Al2 In1 Rh1 (I-4m2); HISS; calculated energy gap 0.00 eV